First-principles data

crystal & symmetry & method & electronic DOS at the Fermi energy [per eV per atom] \\
\hline
MnFe5 & Amm2 & r2SCAN & 0.71 \\
Ba2Mn2P2N & C2/m & r2SCAN & 0.28 \\
Co2 Sn1 Ti2 & R-3m, rhombohedral & r2SCAN & 0.61 \\
Ga1 Mn5 Pd6 & Immm, orthorhombic & r2SCAN & 0.36 \\
ScIrPt2 & P4/mmm & r2SCAN & 0.65 \\
Au1 Ba6 Pd1 Pt2 & R3, rhombohedral & r2SCAN & 0.65 \\
Ca1 Rh1 Si1 Sr1 & R3m, rhombohedral & r2SCAN+rVV10 & 0.83 \\
Cl6 Ir1 K1 & F-43m, cubic & r2SCAN+rVV10 & 0.63 \\
Ca1 Fe1 La1 Ni1 O6 & Pc, monoclinic & r2SCAN+U & 0.035 \\
B2 Fe1 Ta1 & Pnma, orthorhombic & r2SCAN & 0.18 \\
As1 Ni2 P1 Sr2 & P-6m2, hexagonal & r2SCAN & 0.69 \\
N1 Ti4 & Cmmm, orthorhombic & r2SCAN & 0.51 \\